Calculated properties

Formula	Case	Functional	Remark	Adsorption energy (negative if bound) [eV]
Si(OEt)4 adsorbed on a free monolayer of MoS2	undissociated, 0.72 molecules/nm²	rev-vdW-DF2//r2SCAN+rVV10	not checked against measurements	-0.69